Simulation summary

PET-MAD, anharmonic (SCPH), on a structure that the potential relaxed and DFT didn't gives KB2F7 in Pca21 (temperature: 77) a lowest static phonon frequency in the supercell at 77 K (SCPH, machine-learned potential) of -3 1/cm, a lowest cell-doubling ω_static (SCPH, 77 K, MLIP) of -3 1/cm, a static-limit frequency of the softest q = 0 optical phonon at 77 K from SCPH with a machine-learned force field of 12 1/cm, a static frequency of the lowest Γ-point optical phonon, if polar, at 77 K from SCPH with a machine-learned potential of 12 1/cm, a degree of anharmonicity at 77 K with zero-point vibrations included (SCPH, ML potential) of 0.25 and a SCPH atomic volume at 77 K using a machine learning interatomic potential of 13.69 A^3/atom.